Relaxed structures from a DFT study of C2H5 adsorbed on Ru(0001) precovered with 1.9 (MeCp) per nm²

They can include metastable forms and reference structures, such as a clean host or a free molecule. Learned potentials proposed many of the starting structures, and made any amorphous part.

A slab (C20H26Ru100), relaxed in rev-vdW-DF2 with the first 50 atoms held:
146
Lattice="13.5531 0 0 -6.7765 11.7373 0 0 0 22.5" pbc="T T F"
Ru 0 1.565 6
Ru 2.711 1.565 6
Ru 5.421 1.565 6
Ru 8.132 1.565 6
Ru 10.842 1.565 6
Ru -1.355 3.912 6
Ru 1.355 3.912 6
Ru 4.066 3.912 6
Ru 6.777 3.912 6
Ru 9.487 3.912 6
Ru -2.711 6.26 6
Ru 0 6.26 6
Ru 2.711 6.26 6
Ru 5.421 6.26 6
Ru 8.132 6.26 6
Ru -4.066 8.607 6
Ru -1.355 8.607 6
Ru 1.355 8.607 6
Ru 4.066 8.607 6
Ru 6.776 8.607 6
Ru -5.421 10.955 6
Ru -2.711 10.955 6
Ru 0 10.955 6
Ru 2.711 10.955 6
Ru 5.421 10.955 6
Ru 1.355 0.782 8.138
Ru 4.066 0.782 8.138
Ru 6.777 0.782 8.138
Ru 9.487 0.782 8.138
Ru 12.198 0.782 8.138
Ru 0 3.13 8.138
Ru 2.711 3.13 8.138
Ru 5.421 3.13 8.138
Ru 8.132 3.13 8.138
Ru 10.843 3.13 8.138
Ru -1.355 5.477 8.138
Ru 1.355 5.477 8.138
Ru 4.066 5.477 8.138
Ru 6.777 5.477 8.138
Ru 9.487 5.477 8.138
Ru -2.711 7.825 8.138
Ru 0 7.825 8.138
Ru 2.711 7.825 8.138
Ru 5.421 7.825 8.138
Ru 8.132 7.825 8.138
Ru -4.066 10.172 8.138
Ru -1.355 10.172 8.138
Ru 1.355 10.172 8.138
Ru 4.066 10.172 8.138
Ru 6.777 10.172 8.138
Ru 10.846 1.562 10.243
Ru 6.774 8.618 10.246
Ru 0.005 1.567 10.272
Ru 2.714 1.565 10.27
Ru 5.419 1.571 10.261
Ru 8.133 1.571 10.266
Ru -1.361 3.919 10.284
Ru 1.363 3.912 10.262
Ru 4.061 3.909 10.272
Ru 6.775 3.915 10.28
Ru 9.478 3.911 10.275
Ru -2.717 6.266 10.283
Ru -0.005 6.271 10.275
Ru 2.702 6.253 10.265
Ru 5.414 6.265 10.288
Ru 8.132 6.263 10.268
Ru -4.071 8.615 10.27
Ru -1.358 8.611 10.262
Ru 1.356 8.611 10.267
Ru 4.07 8.606 10.292
Ru -2.708 10.948 10.276
Ru 5.423 10.948 10.268
Ru -5.425 10.953 10.29
Ru 0.005 10.961 10.271
Ru 2.71 10.956 10.284
Ru 1.359 0.738 12.325
Ru 12.227 0.733 12.32
Ru 4.079 0.792 12.323
Ru 6.75 0.82 12.315
Ru 0.003 3.11 12.34
Ru 5.41 3.129 12.324
Ru -1.385 5.485 12.314
Ru 4.092 5.492 12.318
Ru 6.753 5.458 12.318
Ru 9.479 5.5 12.318
Ru 2.725 7.827 12.327
Ru 8.118 7.824 12.349
Ru -4.073 10.198 12.326
Ru 1.392 10.16 12.336
Ru 4.036 10.16 12.33
Ru 9.486 0.771 12.372
Ru 10.821 3.132 12.361
Ru 1.386 5.471 12.377
Ru -2.704 7.827 12.431
Ru 0.001 7.821 12.37
Ru 5.407 7.838 12.369
Ru -1.353 10.208 12.37
Ru 6.764 10.162 12.414
Ru 2.724 3.116 12.452
Ru 8.104 3.162 12.461
C 6.78 8.745 14.081
H 7.681 8.021 14.225
H 5.889 8.025 14.259
C 10.418 1.683 14.418
C 0.334 4.523 14.416
C -0.303 9.317 14.426
C 9.082 1.117 14.476
C 8.145 2.26 14.539
C 1.78 2.684 14.533
C 0.361 3.068 14.46
C 10.335 3.139 14.473
C 1.691 5.032 14.497
C -1.953 7.647 14.533
C -0.489 7.875 14.479
C -2.605 8.93 14.505
C -1.585 9.999 14.508
C 8.895 3.486 14.571
C 2.599 3.862 14.597
H 11.306 1.123 14.731
H -0.544 5.104 14.715
H 0.632 9.797 14.741
H 2.102 1.715 14.923
H 8.948 5.631 14.942
H -3.608 9.1 14.905
H 4.081 0.045 15.041
H 8.88 0.17 14.98
H 7.148 2.177 14.976
H -0.411 2.486 14.966
H 11.078 3.722 15.025
H 1.942 5.968 15.003
H -2.394 6.77 15.009
H 0.212 7.245 15.029
H 4.496 4.805 15.069
H 5.845 0.205 15.194
H 4.49 3.035 15.249
H 7.365 4.876 15.222
C 8.451 4.717 15.316
C -1.774 11.247 15.332
C 3.882 3.944 15.381
C 6.799 9.611 15.357
H 5.89 10.226 15.413
H -5.89 10.293 15.355
H 6.849 8.982 16.265
H 8.702 4.615 16.39
H -1.846 10.995 16.408
H 3.654 4.06 16.458

A slab (C20H26Ru100), relaxed in rev-vdW-DF2 with the first 50 atoms held:
146
Lattice="13.5531 0 0 -6.7765 11.7373 0 0 0 22.5" pbc="T T F"
Ru 0 1.565 6
Ru 2.711 1.565 6
Ru 5.421 1.565 6
Ru 8.132 1.565 6
Ru 10.842 1.565 6
Ru -1.355 3.912 6
Ru 1.355 3.912 6
Ru 4.066 3.912 6
Ru 6.777 3.912 6
Ru 9.487 3.912 6
Ru -2.711 6.26 6
Ru 0 6.26 6
Ru 2.711 6.26 6
Ru 5.421 6.26 6
Ru 8.132 6.26 6
Ru -4.066 8.607 6
Ru -1.355 8.607 6
Ru 1.355 8.607 6
Ru 4.066 8.607 6
Ru 6.776 8.607 6
Ru -5.421 10.955 6
Ru -2.711 10.955 6
Ru 0 10.955 6
Ru 2.711 10.955 6
Ru 5.421 10.955 6
Ru 1.355 0.782 8.138
Ru 4.066 0.782 8.138
Ru 6.777 0.782 8.138
Ru 9.487 0.782 8.138
Ru 12.198 0.782 8.138
Ru 0 3.13 8.138
Ru 2.711 3.13 8.138
Ru 5.421 3.13 8.138
Ru 8.132 3.13 8.138
Ru 10.843 3.13 8.138
Ru -1.355 5.477 8.138
Ru 1.355 5.477 8.138
Ru 4.066 5.477 8.138
Ru 6.777 5.477 8.138
Ru 9.487 5.477 8.138
Ru -2.711 7.825 8.138
Ru 0 7.825 8.138
Ru 2.711 7.825 8.138
Ru 5.421 7.825 8.138
Ru 8.132 7.825 8.138
Ru -4.066 10.172 8.138
Ru -1.355 10.172 8.138
Ru 1.355 10.172 8.138
Ru 4.066 10.172 8.138
Ru 6.777 10.172 8.138
Ru 2.713 6.257 10.242
Ru -0.009 1.568 10.274
Ru 2.71 1.556 10.261
Ru 5.41 1.564 10.276
Ru 8.137 1.569 10.269
Ru 10.835 1.558 10.263
Ru -1.362 3.913 10.29
Ru 1.339 3.913 10.264
Ru 4.064 3.91 10.287
Ru 6.771 3.906 10.288
Ru 9.476 3.907 10.266
Ru -2.721 6.27 10.274
Ru -0.004 6.269 10.261
Ru 5.414 6.259 10.271
Ru 8.136 6.264 10.263
Ru -4.063 8.609 10.257
Ru -1.356 8.601 10.286
Ru 1.354 8.6 10.282
Ru 4.062 8.608 10.292
Ru 6.789 8.607 10.279
Ru -5.417 10.951 10.268
Ru -2.712 10.959 10.27
Ru -0.004 10.958 10.271
Ru 2.712 10.953 10.271
Ru 5.411 10.955 10.262
Ru 6.779 0.766 12.347
Ru 12.184 0.757 12.325
Ru -0.052 3.138 12.335
Ru 2.713 3.135 12.342
Ru 10.863 3.144 12.314
Ru 5.414 3.165 12.322
Ru -1.391 5.464 12.321
Ru 1.337 5.494 12.349
Ru 4.068 5.461 12.323
Ru 6.78 5.493 12.347
Ru 9.526 5.477 12.326
Ru -2.746 7.831 12.33
Ru 5.451 7.852 12.344
Ru -4.07 10.123 12.319
Ru -1.379 10.168 12.319
Ru 1.357 10.162 12.313
Ru 4.11 10.19 12.326
Ru 6.753 10.197 12.322
Ru 1.335 0.753 12.35
Ru 8.147 3.123 12.408
Ru 2.721 7.841 12.389
Ru 8.092 7.794 12.393
Ru 4.036 0.778 12.457
Ru 9.504 0.771 12.451
Ru -0.031 7.845 12.455
C 6.917 7.105 14.104
H 6.718 5.974 14.256
H 5.861 7.545 14.265
C 1.55 2.23 14.387
C 2.51 6.736 14.434
C 8.591 0.397 14.516
C 1.636 0.782 14.485
C 7.201 0.887 14.454
C 7.295 2.353 14.465
C 8.679 2.742 14.535
C 2.886 2.798 14.466
C 1.243 5.994 14.456
C 2.238 8.155 14.491
C 0.766 8.309 14.53
C 3.064 0.437 14.607
C 9.502 1.51 14.594
C 3.816 1.653 14.567
C 0.161 7.003 14.558
H 0.641 2.786 14.659
H 6.484 3.006 14.798
H 3.455 6.296 14.771
H -1.585 5.763 14.948
H -3.768 10.019 14.904
H 2.067 11.15 14.918
H 0.861 0.183 14.969
H 6.415 0.368 15.009
H 4.797 1.744 15.03
H 3.089 3.743 14.973
H 9.016 3.674 14.993
H 1.16 5.066 15.033
H 2.92 8.87 14.956
H 0.281 9.181 14.979
H 11.459 2.301 15.094
H 11.328 0.53 15.225
H -1.845 7.502 15.211
C -1.106 6.692 15.309
H -2.198 10.764 15.264
C -3.285 10.923 15.321
C 10.787 1.476 15.381
H 8.713 7.102 15.351
C 7.699 7.527 15.363
H 7.793 8.621 15.404
H 7.188 7.188 16.283
H -0.873 6.551 16.382
H -3.578 10.991 16.386
H 10.564 1.577 16.46

A slab (C20H26Ru100), relaxed in rev-vdW-DF2 with the first 50 atoms held:
146
Lattice="13.5531 0 0 -6.7765 11.7373 0 0 0 22.5" pbc="T T F"
Ru 0 1.565 6
Ru 2.711 1.565 6
Ru 5.421 1.565 6
Ru 8.132 1.565 6
Ru 10.842 1.565 6
Ru -1.355 3.912 6
Ru 1.355 3.912 6
Ru 4.066 3.912 6
Ru 6.777 3.912 6
Ru 9.487 3.912 6
Ru -2.711 6.26 6
Ru 0 6.26 6
Ru 2.711 6.26 6
Ru 5.421 6.26 6
Ru 8.132 6.26 6
Ru -4.066 8.607 6
Ru -1.355 8.607 6
Ru 1.355 8.607 6
Ru 4.066 8.607 6
Ru 6.776 8.607 6
Ru -5.421 10.955 6
Ru -2.711 10.955 6
Ru 0 10.955 6
Ru 2.711 10.955 6
Ru 5.421 10.955 6
Ru 1.355 0.782 8.138
Ru 4.066 0.782 8.138
Ru 6.777 0.782 8.138
Ru 9.487 0.782 8.138
Ru 12.198 0.782 8.138
Ru 0 3.13 8.138
Ru 2.711 3.13 8.138
Ru 5.421 3.13 8.138
Ru 8.132 3.13 8.138
Ru 10.843 3.13 8.138
Ru -1.355 5.477 8.138
Ru 1.355 5.477 8.138
Ru 4.066 5.477 8.138
Ru 6.777 5.477 8.138
Ru 9.487 5.477 8.138
Ru -2.711 7.825 8.138
Ru 0 7.825 8.138
Ru 2.711 7.825 8.138
Ru 5.421 7.825 8.138
Ru 8.132 7.825 8.138
Ru -4.066 10.172 8.138
Ru -1.355 10.172 8.138
Ru 1.355 10.172 8.138
Ru 4.066 10.172 8.138
Ru 6.777 10.172 8.138
Ru 10.845 1.566 10.238
Ru 0.006 1.567 10.277
Ru 2.715 1.563 10.266
Ru 5.417 1.569 10.261
Ru 8.137 1.57 10.268
Ru -1.363 3.919 10.281
Ru 1.364 3.911 10.261
Ru 4.061 3.904 10.271
Ru 6.774 3.913 10.282
Ru 9.476 3.913 10.271
Ru -2.719 6.266 10.287
Ru -0.008 6.268 10.271
Ru 2.703 6.254 10.276
Ru 5.422 6.263 10.279
Ru 8.128 6.264 10.262
Ru -4.071 8.612 10.264
Ru -1.361 8.609 10.259
Ru 1.355 8.61 10.274
Ru 4.082 8.601 10.253
Ru 6.775 8.601 10.267
Ru -2.709 10.947 10.275
Ru -5.418 10.955 10.29
Ru 0.007 10.957 10.274
Ru 2.713 10.957 10.295
Ru 5.418 10.95 10.282
Ru 1.367 0.745 12.328
Ru 4.084 0.791 12.32
Ru 6.751 0.814 12.316
Ru 12.22 0.753 12.319
Ru -0.001 3.113 12.338
Ru 5.411 3.128 12.324
Ru -1.387 5.481 12.314
Ru 4.097 5.458 12.31
Ru 6.754 5.505 12.329
Ru 9.463 5.509 12.322
Ru 2.738 7.814 12.343
Ru 8.101 7.811 12.331
Ru -4.108 10.172 12.33
Ru 1.348 10.186 12.326
Ru 6.8 10.188 12.331
Ru 9.481 0.774 12.377
Ru 10.818 3.135 12.356
Ru 1.381 5.464 12.374
Ru -2.719 7.827 12.435
Ru -0.01 7.816 12.361
Ru 5.414 7.835 12.405
Ru 4.086 10.148 12.361
Ru -1.356 10.202 12.373
Ru 2.725 3.115 12.454
Ru 8.103 3.151 12.452
C 4.202 8.533 14.077
H 3.129 8.103 14.228
H 4.011 9.676 14.228
C 10.389 1.622 14.42
C 0.319 4.51 14.412
C -0.301 9.321 14.416
C 9.042 1.089 14.482
C 8.13 2.252 14.54
C 1.751 2.66 14.523
C 0.336 3.056 14.458
C 10.339 3.083 14.467
C 1.681 5.012 14.49
C -1.936 7.638 14.535
C -0.475 7.877 14.472
C -2.599 8.915 14.515
C -1.589 9.993 14.51
C 8.907 3.46 14.566
C 2.581 3.833 14.588
H 11.264 1.046 14.737
H -0.555 5.098 14.713
H 0.631 9.812 14.728
H 2.064 1.689 14.915
H 8.994 5.61 14.917
H -3.605 9.076 14.909
H 8.813 0.145 14.979
H 7.131 2.194 14.977
H -0.44 2.476 14.96
H 11.088 3.649 15.03
H 1.933 5.94 15.011
H -2.369 6.755 15.008
H 0.233 7.25 15.018
H 4.065 0.028 15.051
H 4.498 4.735 15.064
H 5.829 0.204 15.188
H 7.408 4.88 15.224
H 4.442 2.973 15.278
C 8.491 4.704 15.305
C -1.782 11.239 15.334
C 3.856 3.898 15.387
H 5.091 7.047 15.411
C 4.942 8.135 15.37
H 5.932 8.611 15.401
H 4.376 8.445 16.268
H 8.757 4.607 16.375
H -1.843 10.989 16.411
H 3.62 4.04 16.459

A slab (C20H26Ru100), relaxed in rev-vdW-DF2 with the first 50 atoms held:
146
Lattice="13.5531 0 0 -6.7765 11.7373 0 0 0 22.5" pbc="T T F"
Ru 0 1.565 6
Ru 2.711 1.565 6
Ru 5.421 1.565 6
Ru 8.132 1.565 6
Ru 10.842 1.565 6
Ru -1.355 3.912 6
Ru 1.355 3.912 6
Ru 4.066 3.912 6
Ru 6.777 3.912 6
Ru 9.487 3.912 6
Ru -2.711 6.26 6
Ru 0 6.26 6
Ru 2.711 6.26 6
Ru 5.421 6.26 6
Ru 8.132 6.26 6
Ru -4.066 8.607 6
Ru -1.355 8.607 6
Ru 1.355 8.607 6
Ru 4.066 8.607 6
Ru 6.776 8.607 6
Ru -5.421 10.955 6
Ru -2.711 10.955 6
Ru 0 10.955 6
Ru 2.711 10.955 6
Ru 5.421 10.955 6
Ru 1.355 0.782 8.138
Ru 4.066 0.782 8.138
Ru 6.777 0.782 8.138
Ru 9.487 0.782 8.138
Ru 12.198 0.782 8.138
Ru 0 3.13 8.138
Ru 2.711 3.13 8.138
Ru 5.421 3.13 8.138
Ru 8.132 3.13 8.138
Ru 10.843 3.13 8.138
Ru -1.355 5.477 8.138
Ru 1.355 5.477 8.138
Ru 4.066 5.477 8.138
Ru 6.777 5.477 8.138
Ru 9.487 5.477 8.138
Ru -2.711 7.825 8.138
Ru 0 7.825 8.138
Ru 2.711 7.825 8.138
Ru 5.421 7.825 8.138
Ru 8.132 7.825 8.138
Ru -4.066 10.172 8.138
Ru -1.355 10.172 8.138
Ru 1.355 10.172 8.138
Ru 4.066 10.172 8.138
Ru 6.777 10.172 8.138
Ru 4.071 8.612 10.249
Ru 0.003 1.56 10.272
Ru 2.719 1.573 10.27
Ru 5.43 1.57 10.285
Ru 8.13 1.569 10.258
Ru 10.847 1.562 10.287
Ru -1.35 3.91 10.279
Ru 1.356 3.918 10.265
Ru 4.073 3.911 10.267
Ru 6.783 3.911 10.256
Ru 9.486 3.92 10.272
Ru -2.72 6.25 10.268
Ru 0.003 6.263 10.3
Ru 2.703 6.266 10.278
Ru 5.419 6.253 10.275
Ru 8.13 6.252 10.268
Ru -4.074 8.611 10.28
Ru -1.358 8.609 10.261
Ru 1.351 8.605 10.26
Ru 6.777 8.611 10.274
Ru -5.422 10.947 10.264
Ru 0.006 10.949 10.281
Ru 5.421 10.949 10.273
Ru -2.705 10.958 10.282
Ru 2.717 10.95 10.271
Ru 1.336 0.785 12.348
Ru 4.119 0.763 12.318
Ru 6.793 0.796 12.326
Ru 9.491 0.811 12.327
Ru 12.159 0.783 12.329
Ru -0.015 3.127 12.326
Ru 8.151 3.109 12.323
Ru 10.852 3.081 12.317
Ru 1.329 5.452 12.327
Ru 6.825 5.483 12.317
Ru -2.718 7.837 12.32
Ru 5.429 7.819 12.314
Ru 8.118 7.79 12.309
Ru -1.37 10.176 12.332
Ru 4.083 10.176 12.333
Ru 2.723 3.121 12.368
Ru -1.374 5.463 12.362
Ru 4.096 5.482 12.368
Ru 9.541 5.466 12.412
Ru 0.009 7.832 12.423
Ru 2.713 7.823 12.375
Ru -4.076 10.146 12.389
Ru 6.763 10.148 12.446
Ru 1.361 10.211 12.368
Ru 5.447 3.124 12.454
H -1.713 5.274 14.26
C -2.851 5.512 14.262
C 3.127 4.618 14.428
C 2.417 9.343 14.427
C -4.466 11.583 14.439
C 1.013 0.496 14.464
C 3.216 3.165 14.471
C 4.459 5.185 14.494
C 0.718 7.719 14.522
C 2.19 7.907 14.477
C 0.107 9.025 14.494
C -4.646 10.143 14.506
C 1.155 10.062 14.506
C 6.786 11.16 14.529
C 4.657 2.844 14.556
C 5.416 4.06 14.592
H -2.699 7.7 14.554
C 7.446 9.887 14.591
H 3.238 0.335 14.748
H 2.223 5.152 14.735
H 3.361 9.805 14.741
H 10.336 4.625 14.809
H 0.83 1.464 14.934
H -0.895 9.227 14.883
H 5.779 11.331 14.916
H 6.862 0.136 15.018
H 5.029 1.916 14.994
H 2.477 2.585 15.027
H 7.305 5.079 14.965
H 4.679 6.144 14.969
H 0.253 6.859 15.007
H 2.864 7.259 15.041
H 7.331 7.756 15.009
H -3.939 9.511 15.048
H 8.63 0.268 15.15
C -3.019 6.778 15.101
H 7.354 3.321 15.222
H 5.806 8.635 15.242
C 6.72 4.215 15.328
C 1.001 11.326 15.309
H 9.483 6.931 15.385
C 6.899 8.71 15.355
H -2.406 6.754 16.024
H 6.516 4.377 16.405
H 7.13 8.82 16.433
H 0.934 11.095 16.39
